{"formula": "c-In2O3", "case": "V_In-N_O pair, charge +1, spin 1/2, on the In site with 6 O at a mean 2.19 Å, about C1 symmetry, nucleus: In with 6 O at 2.11 to 2.39 Å, 3.55 Å from the atom with the most spin", "xc": "PBEsol on HSE06 geometries", "remark": "this charge is never the stable one; the isotropic part lacks core polarization", "¹¹⁵In isotropic hyperfine constant [MHz]": 64.1, "¹¹⁵In anisotropic HF coupling A_aniso (A∥ = A_iso + 2A_aniso) [MHz]": 1.63}